Simulation summary

hybrid DFT (HSE06) run on tetragonal Ag8As in I4/mmm, (100) surface plane, 13.0 Å thick finished: work function = 4.03 eV
BEEF-vdW run on monoclinic Rh5Cu in C2/m, (010) surface plane, 7.5 Å thick finished: work function = 5.27 eV
r²SCAN+SOC run on tetragonal BaZrIr in P4/nmm, (100) surface plane, 14.0 Å thick finished: work function = 2.68 eV
DFT (r2SCAN) run on Li3SbNi2O6 in C2/m, (010) surface, 13.4 Å film finished: net magnetic moment = 0.33 μB per atom
DFT (PBEsol) run on Y2AuIn8 in Cmmm, neutral Au-on-Y antisite, 33-atom cell finished: mean outward shift of the defect site's first shell of neighbours = -0.050 Å, largest shift of a host atom = 0.150 Å
DD-r²SCANH run on In2Ga3AlP6 in Pm finished: calculated widest gap near the Fermi level = 2.189 eV, calculated gap between filled and empty levels = 2.189 eV
DFT (r2SCAN) run on SnGeSi4 in P3m1, P substituting for Ge (next to 1 Ge and 3 Si), 1 in 6 finished: substitution energy = 0.71 eV
PBEsol+DMFT run on rhombohedral Ti2RhNiSb2 in R3m, (11-20) surface plane, 4.2 Å thick finished: largest lasting moment of a d shell in the paramagnet = 0.411 μB, largest instantaneous moment of a d shell = 1.660 μB, mass enhancement of the quasiparticles = 1.308
DFT (r2SCAN) run on monoclinic SrSb2 in P2_1/m finished: formation energy = -0.81 eV per atom
DFT (r2SCAN) run on tetragonal Co4Pt5Zn in P4/mmm, (110) surface plane, 7.6 Å thick finished: density of states within about 0.2 eV of the Fermi level = 0.730 states/eV per atom, spin polarisation near the Fermi level = -45.63 %, largest spin moment on one atom = 2.265 μB
MS2 run on BaCu2O2 in I41/amd (remark: doubtful: it includes the strain energy of another functional's geometry) finished: formation energy = -1.40 eV per atom
r²SCAN+rVV10 run on monoclinic Sn5BiSe6 in C2/m finished: density of states within about 0.4 eV of the Fermi level = 0.317 states/eV per atom
hybrid DFT (HSE06) run on hexagonal Nb2Co3Al in P6_3/mmc, (10-10) surface plane, 12.6 Å thick (remark: doubtful: it includes the strain energy of another functional's geometry) finished: surface energy = 2.78 J/m²
DFT (PBEsol) run on monoclinic In4Al3As2Sb5 in Cm, lead-on-indium substitution (Pb(In)) (site 3 of 4), on 1 of 12 sublattice sites finished: substitution energy = 0.98 eV
hybrid DFT (HSE06) run on GaS in R-3m, Ir substituting for S, 1 in 14 (remark: doubtful: it includes the strain energy of another functional's geometry) finished: substitution energy = 4.30 eV
hybrid DFT (HSE06) run on rhombohedral BaSb2B2O7 in R32, arsenic-on-antimony substitution (As(Sb)), on 1 of 8 sublattice sites finished: calculated widest gap near the Fermi level = 3.760 eV, calculated gap between filled and empty levels = 3.760 eV
DFT (PBEsol) run on rhombohedral Ga8NAs7 in R3, neutral nitrogen on the arsenic site (N(As)) (site 2 of 3), 32-atom cell, chemical potentials of the pure elements finished: formation energy = -0.06 eV
optB88-vdW run on tetragonal CaPt2B2C in I4/mmm, neutral carbon on the boron site (C(B)), simulation box of 30 atoms finished: density of states within about 0.4 eV of the Fermi level = 0.188 states/eV per atom
DFT (PBEsol) run on tetragonal gallium arsenide in P4_2/mnm, (100) surface plane, 13.8 Å thick finished: ionization potential = 5.04 eV [measured: GaAs (F-43m): ionisation energy 5.4 eV (single crystal, (100) face, 298 K, photoemission yield spectroscopy)]
r²SCAN+D3(BJ) run on orthorhombic W2TiMoS8 in Pmm2 finished: density of states within about 0.4 eV of the Fermi level = 0.255 states/eV per atom
DFT (r2SCAN) run on trigonal Ba2Ag in P31m, cadmium-on-silver substitution (Cd(Ag)) (site 1 of 2), on 1 of 9 sublattice sites finished: density of states within about 0.4 eV of the Fermi level = 1.152 states/eV per atom
WC run on cubic barium stannate, tungsten-on-tin substitution (W(Sn)), on 1 of 8 sublattice sites (remark: doubtful: it includes the strain energy of another functional's geometry) finished: substitution energy = -2.18 eV
r²SCAN+SOC run on A15 V3Pd, tin-on-vanadium substitution (Sn(V)), on 1 of 24 sublattice sites finished: substitution energy = 0.09 eV
r²SCAN+D3(BJ)-ATM run on monoclinic MgZnGaPN4 in Pc finished: mean electronic relative permittivity = 4.689, long-wavelength refractive index (mean over directions) = 2.165